{"compound": "intermetallic RhCo3", "space_group": "P-6m2, No. 187", "method": "GGA-PBEsol", "net spin moment [μ_B/atom]": 1.4}
{"compound": "V2TaNbO8 (vanadium tantalum niobium oxide)", "space_group": "Imm2, No. 44", "system": "-2.4% uniaxial strain along [010]", "method": "GGA-PBE", "net spin moment [μ_B/atom]": 0.3}